Q: What does HSE06 give for a three-Ga-backed N dangling-bond trap near the Al2O3-on-GaN(0001) interface (Al2O3/GaN interface 2, nitrogen-polar (000-1) orientation of the GaN, 1.3 Å into the GaN) (remark: one site in one model; this method failed its lab check on Si and SiC)?
A: The optical (vertical) defect level for charge 0 → -1, referenced to the valence band edge of GaN is 2.17 eV, the Franck-Condon shift in the final state of the 0 → -1 charge transition is 0.82 eV, the optical (vertical) defect level for charge -1 → 0, referenced to the valence band edge of GaN is 0.58 eV, the Franck-Condon shift in the final state of the -1 → 0 charge transition is 0.77 eV and the mass-weighted distortion ΔQ (0/-1) is 2.0 amu^½ Å.